homogeneous gas-phase silylation step NbCl5 + Si2Cl6 → Nb(SiCl3)Cl4 + SiCl4
functional: ωB97X-D3(BJ)
Nb-Si distance (new bond in the first product): 2.57 Å
Nb-Si Mayer bond order (new bond in the first product): 0.92
Hirshfeld charge on the Nb in the first product: 0.61 e
Si-Cl distance (new bond in the second product): 2.02 Å
Si-Cl Mayer bond order (new bond in the second product): 1.25
Hirshfeld charge on the Si in the second product: 0.34 e